## orthorhombic Na2InVF8 (space group No. 65)
r²SCAN+U results
electron DOS mass m_de: 28 mₑ
CB effective density of states at 300 K: 3.8e+21 per cm³
ΔE to next CB (same spin): 1.03 eV
energy of the opposite-spin conduction band minimum above the CBM: 0.91 eV
valence-band hole effective mass: 48 mₑ
hole DOS effective mass: 14 mₑ

## Sc2Zr4In3 (space group C2/m)
r2SCAN results
relative change in magnetic moment per unit volumetric strain, (dM/M)/(dV/V): 2.25
K: 84.3 GPa

## hexagonal Mo2Fe3Co (space group No. 194)
r2SCAN results
V/N: 12.8 Å³/atom

## hexagonal MgGa2P2 (space group No. 194)
r2SCAN results
remark: metallic, and in good metals electrons carry most of the heat
B/G: 1.56
longitudinal sound velocity v_L: 6.04 km s⁻¹
shear-wave speed c_s: 3.55 km s⁻¹
average acoustic velocity: 3.94 km s⁻¹
Debye temperature θ_D: 438 K
minimum lattice thermal conductivity: 1.0 W/mK

## rhombohedral Ti2NbN (space group No. 166)
r2SCAN results
V/N: 13.9 Å³/atom

## orthorhombic La2AuTe (space group No. 63)
r²SCAN+rVV10 results
real part ε_1 of the complex permittivity for 633 nm light: -0.55
Im(ε) at 633 nm: 6.8

## cubic Ni6Sn2B (space group No. 225)
r2SCAN results
intraband plasma frequency: 4.86 eV
root mean square (RMS) electron velocity on the Fermi surface: 4.34 ×10⁵ m/s
ρ·λ: 9.36 ×10⁻¹⁶ Ω m²

## tetragonal La4MgIn3 (space group No. 139)
r2SCAN results
elastic stiffness constant C11: 84.4 GPa
elastic stiffness constant C12: 11.6 GPa
elastic stiffness constant C13: 42.8 GPa
elastic stiffness constant C33: 56.2 GPa
elastic stiffness constant C44: 38.7 GPa
elastic stiffness constant C66: 10.2 GPa